With r2SCAN+rVV10 shifted to the HSE06 gap, we obtain for CsIn2NpBr6 (#146) a static refractive index n(0) of 1.88, an ε_∞ of 3.54, an index of refraction at 589 nm of 1.93, a birefringence Δn at long wavelengths of 0.004, a Δn at 589 nm of 0.003 and a V_d of 24.
Calculations on AgV4S8 (F-43m) with DFT-r2SCAN yield an average Bader charge of Ag of 0.49 e, an average Bader charge of V of 1.57 e and an average Bader charge of S of -0.84 e.
Calculations on K5UBr8 (#82) with r2SCAN+U yield an occupied Br 4p band center relative to the valence band maximum of -2.86 eV.
Calculations on Rh2ZrIn (I4/mmm) with DFT-r2SCAN yield a ħω_p of 4.50 eV, an RMS Fermi velocity of 6.69 ×10⁵ m/s, a ρ·λ of 16.4 ×10⁻¹⁶ Ω m², an ω_p,min of 1.88 eV, a Drude plasma energy (maximum over directions) of 7.34 eV and a resistivity–mean free path product along the best axis of 6.36 ×10⁻¹⁶ Ω m².